DFT results

* InGaN2 (space group P3m1, trigonal), 12% unlike-species pairs, P3m1 ordering: BLYP (remark: doubtful: it includes the strain energy of another functional's geometry) configurational energy relative to the ordered P3m1 structure containing 25% unlike pairs -0.502 meV per atom